## S on N's site with added H near the interface of SiO2 on the polar faces of GaN, 3.9 Å from the SiO2/Ga-face GaN(0001) interface (interface 1), on the GaN side
r²SCAN results
remark: one site in one model; not checked against measurements
detachment energy of hydrogen as a free atom, with the charge state staying at +1: -0.27 eV
binding energy relative to an isolated H atom (positive if bound) with the Fermi level at the valence band maximum of GaN: 2.38 eV
binding energy with respect to free atomic hydrogen for a mid-gap Fermi level in GaN (positive means favourable): 1.20 eV
binding energy with respect to free atomic hydrogen for a Fermi level at the GaN conduction-band edge (positive means favourable): 0.68 eV

## V_O–H complex near the Al2O3/GaN(0001) interface, depth 1.1 Å in a-Al2O3 from interface 2 with the N face (000-1) of GaN
r²SCAN results
remark: one site in one model; the defect moves or rebonds away from this site; a lower structure may be missing; the passivant doesn't stay bonded at the defect; includes a wider rearrangement of the stack; its depth differs with its charge; not checked against measurements
detachment energy of hydrogen as a free atom, with the charge state staying at +2: -0.31 eV
binding energy with respect to free atomic hydrogen for a Fermi level at the GaN conduction-band edge (positive means favourable): 2.11 eV

## O dangling bond (backed by one Ge) with added H near the interface of GeO2 on Ge(110), z = 1.6 Å into amorphous GeO2, with z = 0 at interface 1
HSE results
remark: one site in one model; the defect moves or rebonds away from this site; its rebonding leaves an atom further out short of a bond; a lower structure may be missing; not checked against measurements
detachment energy of hydrogen as a free atom, with the charge state staying at 0: 3.77 eV
binding energy referenced to a single H atom in vacuum (p-type limit with E_F at the Ge VBM, positive for exothermic binding): 3.77 eV
binding energy E_b with respect to a free H atom (E_F at Ge mid-gap, E_b > 0 if bound): 3.77 eV

## an N dangling bond (backed by two Si) with added H near the interface of Si3N4 on Si(001), 3.1 Å into the amorphous Si3N4 from interface 1
r²SCAN results
remark: one site in one model; a lower structure may be missing; not checked against measurements
binding energy referenced to a single H atom in vacuum (p-type limit with E_F at the Si VBM, positive for exothermic binding): 4.09 eV
binding energy E_b with respect to a free H atom (E_F at Si mid-gap, E_b > 0 if bound): 3.71 eV
E_bind (isolated H atom reference, E_F = E_CBM(Si), > 0 if bound): 3.33 eV